| formula | system | theory | remark | max. cavity radius r$_{max}$ (to nearest nucleus, ε = 33%) [angstrom] | largest shear offset between neighbouring atoms at 33% strain [angstrom] |
|---|---|---|---|---|---|
| interstitially dissolved O at the Σ5 (210)[001] symmetric tilt GB of fcc Cu | one O atom per 0.14 nm² of GB area, tension normal to the GB at 0 K, lateral lattice parameters fixed, 30-site bicrystal, minimum width 3.6 Å, GB spacing 12 Å, strain relative to the length of the clean bicrystal | r²SCAN | not fully relaxed | 2.9 | 2.2 |